When Ag<sub>3</sub>Na<sub>8</sub> (R-3m) is calculated with r²SCAN+rVV10, the bulk modulus B is 17 GPa.
We ran DFT (PBEsol) on Hg<sub>3</sub>CuSe<sub>4</sub> (I-42m) and found that its bulk modulus B is 58 GPa.
We ran DFT (r2SCAN) on NiCaSiN (P4/nmm) and found that its bulk modulus B is 127 GPa.
We ran DFT (r2SCAN) on TiFe<sub>2</sub>O<sub>5</sub> (C2/c) and found that its bulk modulus B is 203 GPa.
We ran DFT (r2SCAN) on AlDy<sub>2</sub>Ge (Amm2) and found that its bulk modulus B is 79 GPa.
When SiS (Pnma) is calculated with DFT (r2SCAN), the bulk modulus B is 26 GPa.
When W<sub>7</sub>Zr (P4/mmm) is calculated with DFT (r2SCAN), the bulk modulus B is 278 GPa.
We ran DFT (r2SCAN) on Ti<sub>3</sub>CN<sub>2</sub> (Immm) and found that its bulk modulus B is 286 GPa.